Simulation summary

Q: What does HSE06-D3(BJ)//r2SCAN+rVV10 with a CCSD(T) cluster correction give for the etch step (*O)SiF3 + HCl(g) → *OH + SiClF3(g) (HCl breaking the last Si-O back bond; once the site has reacted with 1 HF) on SiO2 (amorphous, F coverage 4.1 nm⁻²) (Si center with bond distances of 1.56, 1.57 and 1.57 Å to F and 1.61 Å to O before reaction, 1.61 Å bond cleaved, 1.45 nm² simulation cell) (remark: r2SCAN+rVV10 missed its lab check on barriers; one patch of a glass that a learned potential made; one site of one small amorphous model; the surface is metastable, as it has a lower form)?
A: The activation barrier (from the adsorbed state) is 1.58 eV, the transition-state energy (relative to the separated reactants) is 1.42 eV and the reverse barrier (from the adsorbed products) is 1.41 eV.

Q: What does r2SCAN+rVV10 give for the etch step *TiBr2 + *Br → TiBr3(g) (the Ti is an adatom, and takes Br from the terrace) on Ti(0001) with 0.8 Br per nm² on its terrace (1.19 nm² cell) (remark: not checked against measurements; r2SCAN+rVV10's magnetism here may be an artefact)?
A: The reaction energy (to the adsorbed product in its lowest form found) is 0.32 eV.

Q: What does r2SCAN with HSE06 band edges give for substitutional S on the P site in c-BP (under the most favourable growth conditions for the dopant, Δμ_S = -0.69 eV and Δμ_P = -0.7 eV relative to the elemental phases) (remark: not checked against measurements)?
A: The formation energy with Fermi level at valence band top (charge +1) is 0.23 eV and the formation energy with Fermi level in mid gap is 1.21 eV.

Task: estimate the LAK on r2SCAN geometries result for an O atom (bonded to 2 In and 1 Zn; to 2 In and 2 Zn without the defect; 3.33 Å from the defect) at an O vacancy (charge +2; the missing O was bonded to 1 In and 3 Zn; nearest metals Zn at 2.3 Å, Zn at 2.3 Å, Zn at 2.5 Å, In at 2.5 Å and Zn at 3.0 Å) in amorphous In-Zn mixed oxide with a molar In-to-Zn ratio of 1:1 (remark: such values missed their lab check; a learned potential made the glass).
Answer: quadrupole coupling C_Q of ¹⁷O 2.97 MHz

Q: What does r2SCAN+rVV10 give for CF2 adsorbed at the bare (110) facet of GaAs (molecularly adsorbed at 0.74 per nm²) (remark: this method missed its lab check; a bond of the surface opens)?
A: The adsorption energy (negative if bound) is -1.31 eV.

Q: What does CCSD(T)//ωB97X-D3(BJ) give for the F-loss channel forming C2F4⁻ in DEA to gaseous C2F5 (parent molecule: pentafluoroethyl radical) (remark: not checked against measurements)?
A: The thermochemical threshold energy at 0 K is 3.19 eV.

Task: estimate the PBEsol result for the (100) 180° DW in polar Pca21-phase HfO2 (with the tetragonal pattern kept and the polar layers shifted by half a cell) (remark: not checked against measurements).
Answer: wall energy 437.1 mJ/m², barrier for the whole wall to move one step (with oxygen staying in its cation tetrahedron) 7.5 mJ/m² and change in polarization across the wall (with oxygen staying in its cation tetrahedron) 108.7 μC/cm²

Q: What does LAK on r2SCAN geometries give for a Zn atom (bonded to 4 O; 3.98 Å from the defect) at an O vacancy holding two H (charge +2; as one H on metal and a hydroxyl; the missing O was bonded to 3 In and 1 Zn; nearest metals In at 2.0 Å, In at 2.5 Å, In at 2.6 Å, Zn at 2.6 Å and In at 3.6 Å) in a-InGaZnO (In:Ga:Zn = 5:1:3) (remark: such values missed their lab check; a learned potential made the glass)?
A: The quadrupole coupling C_Q of ⁶⁷Zn is 18.8 MHz.

Q: What does CCSD(T)//ωB97X-D3(BJ) give for the gas-phase dissociative ionization e⁻ + 1-C4H8 → CH2CHCH2CH2⁺ (rearranged) + H + 2 e⁻ (parent molecule: 1-butene)?
A: The thermochemical threshold energy at 0 K is 11.02 eV.

Task: estimate the PBEsol result for atomic nitrogen adsorbed on the (111) surface of Cu (Fm-3m) (step-bound N* with 1 Cu_edge, 1 Cu_terrace and 2 Cu_foot as bonded neighbors, 1 N* per 7.6 Å of close-packed B step (triangular microfacet), unreconstructed vicinal (332), 11.7 Å terraces) (remark: not checked against measurements).
Answer: energy relative to its best terrace site -0.18 eV

Q: What does rev-vdW-DF2//r2SCAN+rVV10 give for the reaction MoF6 → MoF5* + F* at a full inhibitor layer of acetic acid (bound by AcOH → C2H3O2* + ½ H2; 7.4 per nm²), less one molecule per cell, on clean W(110) surface (1.48 nm² periodic slab model) (remark: not checked against measurements)?
A: The transition-state energy (relative to the separated reactants) is -0.20 eV and the shift of the transition-state energy by the inhibitor (inhibited less uninhibited surface, each at its best site) is 2.41 eV.

Task: estimate the r2SCAN+rVV10 result for vacancy-compensated Zn-doped Pca2₁ ZrO2, Zn on 3.12% of cation sites and vacancies on 1.56% of O sites ((001)-oriented film, ε = -2% (biaxial), one Zr31ZnO63 special quasirandom structure, monodomain, x1 along the long cell axis, x3 along P referenced to fluorite) (remark: not checked against measurements; functionals disagree widely).
Answer: piezoelectric constant d33,f of a clamped film (along its normal) -2.21 pm/V

Task: estimate the RPBE result for the Cu(111) (A1)/Ru(0001) (A3) interphase boundary containing 6.8 C atoms nm⁻² (sequence from the lowest layer up, 13:12 near-coincidence of surface cells, strains within 1.4%, 16° rotation between one crystal's close-packed rows and the next's) (remark: the same calculation in r2SCAN missed its lab check; an idealized interface).
Answer: work of separation (at the weakest cut) 2.04 J/m²

Task: estimate the RPBE on r2SCAN geometries result for Mg diffusion by exchange with a vacancy in TiSi2 (Fddd) (at a Si lattice site with a paired Si vacancy, cell axes ordered a < b < c, rich limits bounded by the pure elements or by spontaneously forming vacancies, no competing compounds included) (remark: the same calculation in r2SCAN missed its lab check; diffusion in real samples may be far faster).
Answer: activation energy of diffusion with equilibrium vacancies (Ti-rich) 2.17 eV and activation energy of diffusion with equilibrium vacancies (Si-rich) 2.94 eV

Q: What does r2SCAN give for interstitial H at the 90° Shockley partial in Si (Fd-3m) (Burgers vector 1/6⟨112⟩, line along ⟨110⟩, glide plane (111), core structure: glide set, with the double-period reconstruction, one defect per 15.4 Å of line)?
A: The distance from H to its nearest atom (at the core, charge +1) is 1.62 Å, the Löwdin charge of H (at the core, charge +1) is -0.09 e, the distance of its best site from the core's centre (charge +1) is 1.7 Å and the excess Voronoi volume of its best site in the clean core (charge +1) is -0.5 %.

Task: estimate the PBEsol (partly with r2SCAN force constants) + T-matrix and Boltzmann transport result for Bi on P's site in zinc-blende InP (F-43m) (neutral, 1e20 defects/cm³) (remark: the same calculation in r2SCAN missed its lab check).
Answer: reduction of the lattice thermal conductivity at 300 K 64 % and added thermal resistivity at 300 K 34 m K/kW

Q: What does harmonic transition-state theory on r2SCAN+rVV10//rev-vdW-DF2 give for the reaction Ta((CH3)3CN)(N(CH3)2)(NH2)* → Ta((CH3)3CN)(NH2)* + N(CH3)2* on N-terminated ε-TaN(10-11) (remark: the same calculation in rev-vdW-DF2 missed its lab check on barriers)?
A: The log10 of the forward rate constant in s⁻¹ (200 °C) is 2.0, the log10 of the forward rate constant in s⁻¹ (300 °C) is 3.8, the log10 of the forward rate constant in s⁻¹ (400 °C) is 5.1 and the log10 of the backward rate constant in s⁻¹ (300 °C, per site at unit coverages) is 3.2.

Task: estimate the transition-state theory on RPBE//r2SCAN+rVV10 result for the reaction N-H* + ZrCl4 → N-ZrCl3* + HCl (first ligand exchange) on β-Si3N4(0001) bearing 6.0 NH2 groups and 6.0 NH groups per nm² (1.50 nm² simulation cell) (remark: r2SCAN+rVV10 missed its lab check on barriers; a higher saddle may lie on the way; other bonds change too; the products lie above the transition state).
Answer: log10 of the rate constant of crossing the barrier in s⁻¹ (from the adsorbed state, 100 °C) -3.8, log10 of the rate constant of crossing the barrier in s⁻¹ (from the adsorbed state, 200 °C) -0.2, log10 of the rate constant of crossing the barrier in s⁻¹ (from the adsorbed state, 300 °C) 2.1 and log10 of the rate constant of crossing the barrier in s⁻¹ (from the adsorbed state, 400 °C) 3.8

Q: What does dielectric-dependent range-separated hybrid r2SCAN give for platinum atom replacing molybdenum in a free-standing 2H-MoTe2 monolayer (remark: a charge is only barely stable)?
A: The most stable charge with Fermi level in mid gap is 0.00 e, the highest stable charge is 2 e and the lowest stable charge is -2 e.

Q: What does HSE06 + transition-state theory with a kT/h prefactor give for V_N near the Al2O3/GaN(0001) interface (6.2 Å into the GaN from interface 2, the N face, (000-1), of GaN against Al2O3, total charge +2, reaction: H in the N vacancy → the vacancy + H on a nearby anion) (remark: one path at one site in one model; the products have a lower arrangement; not checked against measurements)?
A: The log10 of the zero-point-corrected reverse rate per second (at 125 °C) is 2.4 and the log10 of the zero-point-corrected reverse rate per second (at 400 °C) is 6.9.

Task: estimate the RPBE//rev-vdW-DF2 result for the surface reaction Si3H8_ads → SiH3SiH2_ads + SiH3_ads at the Ni/Si-terminated (111) surface of NiSi.
Answer: energy of the transition state relative to the gas-phase reactant 1.15 eV

Q: What does CCSD(T)//PBE0-D3(BJ) give for the gas-phase reaction ZrCl(NH2)3 → ZrCl(NH2)2 + NH2 (remark: not checked against measurements)?
A: The bond dissociation enthalpy at 298 K is 414.6 kJ/mol.

Q: What does r2SCAN give for an O atom (bonded to 1 In, 1 Ga and 2 Zn; to 2 Ga and 1 Zn without the defect; 3.49 Å from the defect) at an O vacancy holding one H (charge -1; as H on metal; the missing O was bonded to 1 In, 1 Ga and 1 Zn; nearest metals Zn at 1.8 Å, In at 2.3 Å, Ga at 2.8 Å, Zn at 3.2 Å and Ga at 3.5 Å) in amorphous In-Ga-Zn oxide (In:Ga:Zn = 1:3:2) (remark: such values missed their lab check; a learned potential made the glass; metals trap two of the electrons, and in HSE06 such forms are almost never as stable as charge +1; includes a lasting rearrangement of the glass; the sign means little, as η is near 1)?
A: The quadrupole coupling C_Q of ¹⁷O is 3.22 MHz and the field-gradient asymmetry η is 0.95.

Task: estimate the r2SCAN+SOC + Boltzmann transport with a constant mean free path result for Pd5GaAs (P4/mmm) (r2SCAN structure) (remark: not checked against measurements).
Answer: transverse orbital magnetoresistance Δρ/ρ (averaged over three axes, with field times mean free path at 100 T nm) 1.4 %, transverse orbital magnetoresistance Δρ/ρ (averaged over three axes, with field times mean free path at 1000 T nm) 44 %, longitudinal orbital magnetoresistance Δρ/ρ (averaged over three axes, with field times mean free path at 100 T nm) 0.30 % and longitudinal orbital magnetoresistance Δρ/ρ (averaged over three axes, with field times mean free path at 1000 T nm) 8.8 %

Q: What does ωB97X-D3(BJ) give for gaseous ZrCl3(O2CH)⁻ (doublet, anion of: trichloro(formato)zirconium)?
A: The smallest Cl-Zr-O angle is 87 degrees, the largest Cl-Zr-O angle is 143 degrees and the O-Zr-O angle is 57 degrees.

Q: What does rev-vdW-DF2 with HSE06 band edges give for substitutional Ta on the Al site in AlSb (F-43m) (using elemental reference phases for the atomic chemical potentials) (remark: not checked against measurements)?
A: The formation energy with Fermi level in mid gap is 3.29 eV and the most stable charge with Fermi level in mid gap is 0.00 e.

Q: What does transition-state theory with Eckart tunneling on CCSD(T)//ωB97X-D3(BJ) give for the bimolecular gas-phase exchange GeCl4 + Al(CH3)3 → GeCl3CH3 + Al(CH3)2Cl (remark: not checked against measurements; its basis overbinds saddles with such heavy atoms, so the barrier is probably too low)?
A: The log10 of the rate constant in cm³ molecule⁻¹ s⁻¹ (100 °C, high-pressure limit) is -23.1, the log10 of the rate constant in cm³ molecule⁻¹ s⁻¹ (200 °C, high-pressure limit) is -21.4, the log10 of the rate constant in cm³ molecule⁻¹ s⁻¹ (300 °C, high-pressure limit) is -20.2 and the log10 of the rate constant in cm³ molecule⁻¹ s⁻¹ (400 °C, high-pressure limit) is -19.3.

Q: What does rev-vdW-DF2//r2SCAN+rVV10 give for the etch step *CoCl + *Cl → CoCl2(g) (the Co is an adatom, and takes Cl from the terrace) on Co(0001) with 7.1 Cl per nm² on its terrace (0.84 nm² cell) (remark: not checked against measurements; the open-shell product is less sure)?
A: The reaction energy (to the separated products) is 2.11 eV and the desorption energy of the gaseous product (from its lowest adsorbed form found) is 2.60 eV.

Q: What does HSE06 ΔSCF on r2SCAN geometries give for an O atom (neighbours Ga at 1.85 Å (which has 5 O), Zn at 2.02 Å (4 O), In at 2.09 Å (4 O); 3.32 Å from the defect) at an O vacancy holding two H (charge 0; as two H on metals; the missing O was bonded to 2 In and 1 Ga; nearest metals In at 2.0 Å, Ga at 2.0 Å, In at 2.9 Å, Ga at 3.6 Å and Ga at 3.9 Å) in non-crystalline InGaZnO4 (remark: not checked against measurements; a learned potential made the glass; includes a lasting rearrangement of the glass)?
A: The core-level O 1s binding-energy shift (relative to its element's mean in the defect-free film) is -0.44 eV.

Task: estimate the rev-vdW-DF2 result for the band of the wag of NH2 bonded to N and Ru (one mode per cell) at the reacting site after the step N2H4 → NHNH2* + H* (N2H4 dissociates at a bond to H) on clean Ru(0001) surface (slab model with a cell area of 1.0 nm²) (remark: such values missed their lab check in r2SCAN+rVV10; the product may have lower forms).
Answer: harmonic wavenumber 1030 cm-1

Q: What does r2SCAN+rVV10 give for one H2O molecule in hydrogenated amorphous carbon (a-C:H) with 36% H (modelled as C96H54) (at one cell's bottleneck, in a ring of 28 C atoms, centred 1.41 Å from the nearest atom of the undisturbed glass, closest contact H to C 1.91 Å, at the transition state) (remark: the glass is a bond-switching model; for the intact gas, which may also react with the glass)?
A: The harmonic wavenumber of the guest with the glass held still (highest mode) is 3770 cm-1, the harmonic wavenumber of the guest with the glass held still (2nd highest mode) is 3560 cm-1, the harmonic wavenumber of the guest with the glass held still (3rd highest mode) is 1590 cm-1, the harmonic wavenumber of the guest with the glass held still (4th highest mode) is 580 cm-1, the harmonic wavenumber of the guest with the glass held still (5th highest mode) is 400 cm-1 and the harmonic wavenumber of the guest with the glass held still (6th highest mode) is 330 cm-1.

Q: What does RPBE ΔSCF on r2SCAN+rVV10 geometries give for an O atom (bonded to Mo) of intact adsorbed MoO2Cl2 on RuAl(110) (clean surface) (adsorbed at a surface density of 1.00 × 10¹⁴ per cm²) (remark: its lab check passed, but had no case like this; partly dissociated, with a bond stretched by over 18%; at best metastable, as a reacted form is lower)?
A: The core-level O 1s binding energy (from the Fermi level, calibrated to one measured line) is 530.03 eV.